Computed values

TiNpCsS4 [P-1]; r2SCAN+rVV10; m*h,b: 4.6 m₀